Task: estimate the MACE-MPA-0 (machine-learned potential) result for tetragonal Co-Cu compound Co₄Cu₅ (No. 139).
Answer: volume 11.5 Å³ per atom